Simulation summary

cubic FeIrMnGa [F-43m, No. 216] by PBEsol → unit-cell edge length a 5.908 Å, D_calc 12.01 g/cc, average nearest-neighbor distance ⟨dNN⟩ 2.558 Å, average distance d_avg from Ga to the 8 nearest atoms 2.558 Å
hexagonal HfZrB4 [P6/mmm, No. 191] by BEEF-vdW (remark: doubtful: it includes the strain energy of another functional's geometry) → formation energy per atom -1.02 eV per atom
PbFCl-type CaHCl [P4/nmm, No. 129], oxygen at the chlorine position (O_Cl), 1 in 16 by MACE-MPA-0 (machine-learned potential) → substitutional energy -0.41 eV
orthorhombic Ir5Pt [Cmmm, No. 65], (010) face, 11.6 Å film by HSEsol (remark: doubtful) → DOS within ~0.2 eV of EF 0.960 states/eV per atom
trigonal CaAg2S2 [P-3m1, No. 164], (11-20) face, 8.3 Å film by r2SCAN+SOC → E_vac − E_VBM 4.82 eV
LiAgGa2Se4 [I-4], neutral Ga vacancy (site 2 of 2), 32-atom cell by r2SCAN → mean outward displacement of first-shell atoms from the defect site -0.121 Å, largest host-atom relaxation distance 0.235 Å
tetragonal HfMn3Pt12 [P4/mmm, No. 123] by r2SCAN → unit-cell edge length a 3.940 Å, c 15.71 Å
Rb2NaMnH6 [P-3m1], neutral Mn vacancy, 60-atom cell, from the pure elements by PBEsol → E_f 1.99 eV